Q: What does PET-OMAD-S (machine-learned potential) give for Ba2Cu2PAs (space group P-6m2) (+3% biaxial strain in the (10-10) plane)?
A: The V/N is 24 Å³/atom.

Task: estimate the SevenNet-0 (machine-learned potential) result for Fe₅Ga₂Si (space group I4/mmm).
Answer: compression modulus 164 GPa

Q: What does DFT-PBEsol give for V4CrCo3 (space group P4/mmm)?
A: The V/N is 12 Å³/atom.

Q: What does DFT-PBEsol give for HgSnSTe (space group R3m)?
A: The formation energy per atom is -0.2 eV atom⁻¹.

Q: What does DFT-PBEsol give for AuCuBr6 (space group R-3)?
A: The V/N is 26 Å³/atom.

Task: estimate the DFT-PBEsol result for Hg₅Se₄Te (space group R3m) (-1.5% biaxial strain in the (0001) plane).
Answer: V/N 30 Å³/atom

Q: What does PET-OMat-S (machine-learned potential) give for AgNi₃Cu₂ (space group P3̄m1)?
A: The GH is 61.16 GPa, the E_VRH is 162.2 GPa, the C11 is 256.7 GPa, the C12 is 108.7 GPa, the C13 is 97.62 GPa and the C33 is 279.5 GPa.

Q: What does WC give for Co₂Al₂Ge (space group P3̄m1)?
A: The density of states N(E) averaged over approximately EF ± 0.2 eV is 0.629 states/eV per atom.

Task: estimate the AM05 result for TiSiO₄ (space group Cmmm).
Answer: mh* (harmonic average over directions) 1.720 mₑ, GH 144.9 GPa, E_VRH 365.1 GPa, Poisson's ratio νH in the Hill approximation 0.260 and isotropic aggregate VP 10.27 km s⁻¹

Task: estimate the DFT-PBEsol result for Rb2MgCaF6 (space group Fm-3m).
Answer: GH 35.32 GPa, E_VRH 89.03 GPa, C11 121.8 GPa, C12 32.00 GPa and C44 30.06 GPa

Task: estimate the r²SCAN+D3(BJ) result for W₂MoSe₆ (space group P6̄m2) (at 1.5 GPa).
Answer: computed direct band gap 1.395 eV

Q: What does DFT-r2SCAN give for Ba2RuBiO6 (space group Fm-3m) (remark: not the ground state)?
A: The electron effective mass m* is 1.72 mₑ.